First-principles data

We ran PBEsol+DMFT on orthorhombic Mg2NbAs3 (space group Cmc21) and found that its calculated band gap is 0.00 eV.
When trigonal FeCo3 (10-10) (space group P-3m1) (film 8.5 angstroms in thickness) is calculated with HSE06 hybrid DFT, the calculated band gap is 0.00 eV.
When monoclinic PdPt2NiS8 (space group C2/m) is calculated with N12, the calculated band gap is 0.18 eV.
When tetragonal MgCo2B2 (100) (space group I4/mmm) (film 3.4 angstroms in thickness) is calculated with DFT (PBEsol), the calculated band gap is 0.00 eV.